Computed values

| Crystal | Space group | Case | Method | Remark | Result |
|---|---|---|---|---|---|
| As–Hf pair (neutral atoms, isolated) | - | state: lowest found, energy reference: free atoms | scalar-relativistic LDA | not checked against measurements; lacks spin-orbit coupling, which matters here | interaction potential at an internuclear distance of 1.6 Å 9.050 eV; interaction potential at an internuclear distance of 1.8 Å 0.155 eV; interaction potential at an internuclear distance of 2 Å -3.653 eV; interaction potential at an internuclear distance of 2.2 Å -4.846 eV |
| vitreous AlN | - | one Ar atom, in a ring of 6 Al and 6 N atoms at the bottleneck of a single cell, with a closest contact of 2.25 Å (Ar–Al), centered 1.91 Å from the nearest atom in the unperturbed amorphous structure | r²SCAN on r²SCAN+rVV10 geometries | not checked against measurements; a learned potential made the glass; bonds of the glass change; a lower path may be missing | activation energy of permeability (peak of the lowest-barrier path across the glass, gas-phase reference) 7.38 eV |
| Al3Zr | I4/mmm | Zr on Al's site paired with interstitial Al, lowest such form found, D023 structure | r²SCAN + dilute-defect thermodynamics with r²SCAN vibrations | not checked against measurements | base-10 logarithm of the equilibrium number of defects per lattice site at 400 °C in the stoichiometric compound -25.8; log10 of the equilibrium defect site fraction (per lattice site) at 400 °C, 0.2 at.% Al excess -34.4; log10 of the equilibrium defect site fraction (per lattice site) at 400 °C, 0.2 at.% Zr excess -18.8 |
| gaseous BH2(OMe) | - | name: methoxyborane | binary-encounter-Bethe (BEB) theory on Hartree-Fock orbitals with an ωB97M-V threshold | not checked against measurements | σ_ion (total, electron impact, 100 eV) 6.52 Å²; σ_ion (total, electron impact, 200 eV) 5.32 Å²; σ_ion (total, electron impact, 500 eV) 3.18 Å²; σ_ion (total, electron impact, 1000 eV) 1.95 Å² |